C49 HfGe₂(0 0 1) slab, 7.4 Å thick / DFT (LDA) / work function: 4.45 eV
ZrTi2SnS8 (space group C2/m) / PBE+D3(BJ) / density of states within about 0.4 eV of the Fermi energy: 0.155 states/eV per atom
Sn₂GeSi(11-20) slab (space group No. 160), d_slab = 8.6 Å, hydrogen termination / PET-OMat-S+D3(BJ) (machine-learned potential) / excess energy per unit surface area vs. the bulk and free H₂ molecules: 0.423 J m⁻²
Y₂ScInN₄(1 0 0) slab (space group No. 119), 12.0 Å thick / PBE0+D3(BJ) / electron affinity χ: 1.73 eV
Pb₄HfZrTi₂O₁₂ (space group No. 44) / DFT (PBE) / formation energy: -2.43 eV/atom
SnGe₃O₈ (space group No. 5) / DFT (r2SCAN) / calculated band-gap energy: 3.52 eV
RhCuAl₂(0 1 0) slab (space group No. 12), 5.7 Å thick / DFT (PBEsol) / avg. NN distance r_NN: 2.485 Å / height difference between the highest and lowest nuclei in the film: 4.292 Å / shortest interatomic distance: 2.422 Å
Ga₄SbAs₂P (space group No. 111) / PET-OMat-S (machine-learned potential) / v_L (polycrystal): 4.673 km s⁻¹ / transverse sound velocity v_t of the polycrystalline aggregate: 2.761 km s⁻¹ / Debye temperature from elastic wave velocities: 313.4 K